Calculated properties

We ran DFT (PBEsol) on a sheet of TiAsCl (space group P3m1, No. 156) (3 layers) and found that its calculated minimum direct band gap is 0.799 eV. When a (110)-oriented surface of B2 NiMn (8.1 Å film) is calculated with DFT (PBEsol), the net spin moment is 2.15 Bohr magnetons per atom.